First-principles data

## Bi3 Ga3 In1 P1 [Pmm2, no. 25]
DFT-HSE06 results
remark: doubtful: it includes the strain energy of another functional's geometry
E_form: -0.07 eV/atom

## C1 Si1 Ti1 W1 [R3m, no. 160]
DFT-r2SCAN results
DOS within ~0.2 eV of EF: 0.706 states/eV per atom
mean Fermi speed: 3.850 10⁵ m/s

## anti-CdI2-type CTa2
DFT-PBEsol results
DOS within ~0.2 eV of EF: 0.235 states/eV per atom
mean Fermi speed: 4.512 10⁵ m/s

## Co8 Ge3 Mn4 Si1 [R-3m, no. 166]
PET-OMat-S (machine-learned potential) results
E_form: -0.31 eV/atom

## Al1 Au6 Pd1 [P4/mmm, no. 123]
MACE-MPA-0 (machine-learned potential) results
Hill shear modulus: 20.06 GPa
Young's modulus (Voigt–Reuss–Hill average): 57.32 GPa
c11: 149.5 GPa
c12: 126.6 GPa
c13: 125.2 GPa
c33: 155.2 GPa

## Ag1 Cd2 Ga1 Se4 [Cm, no. 8], biaxial ε∥ = +2%, (010) plane
BLYP results
atomic volume: 30.7 A^3/atom

## NaBrF2 [R-3m]
DFT-HSE06 results
theoretical E_gap: 3.08 eV

## MgPb2S2Se [I4mm]
DFT-PBEsol results
theoretical E_gap: 0.80 eV